Simulation summary

* bare MgO(100), surface Mg atom (bonded to 5 O, and to N of the adsorbate; 0.1 Å above the adsorbate-free surface's top heavy atom; one of 3 alike) beside intact adsorbed Hf(NEtMe)4, coverage 0.71 per nm²: PBEsol ΔSCF on r²SCAN+rVV10 geometries (remark: its lab check passed, but had no case like this) ΔBE(Mg 2p3/2) vs. the substrate peak 0.43 eV